DFT results

- Sn on In's site with added F near the interface of amorphous HfO2 on amorphous In2O3, 6.6 Å into the amorphous In2O3 from interface 1: HSE06 (remark: one site in one model; the passivant doesn't stay bonded at the defect; includes a wider rearrangement of the stack; not checked against measurements) F dissociation energy to interstitial F 5.8 Å into a-In2O3, EF at the VBM of a-In2O3 2.97 eV, Eb (positive if bound) vs. interstitial F 5.8 Å into amorphous In2O3, EF at mid-gap of amorphous In2O3 0.93 eV